r2SCAN+rVV10 with HSE06 band edges gives Cu$_{2}$MgSiS$_{4}$ (010) [Pmn2$_{1}$] on Ba$_{2}$Bi$_{2}$O$_{5}$ (100) [P2$_{1}$/c] a valence offset (film less substrate) of 1.92 eV and a conduction offset (film less substrate) of 2.30 eV.
r2SCAN+rVV10 gives ThIr$_{5}$ (10$\bar{1}$0) [P6/mmm] grown on Cr$_{3}$C$_{2}$ (001) [Pnma] a work of separation of 4.82 J/m², a shortest distance across of 2.22 Å and a contact potential of 0.794 eV.
r2SCAN+rVV10 with HSE06 band edges predicts that R-3c InF3(01-12) on R3m MoS2(0001) has a valence offset (film less substrate) of -4.79 eV and a conduction offset (film less substrate) of 0.239 eV.
r2SCAN+rVV10 gives V$_{3}$B$_{4}$ (001) [Immm] grown on MgF$_{2}$ (100) [P4$_{2}$/mnm] a shortest distance across of 2.03 Å and an interface dipole of -0.100 eV.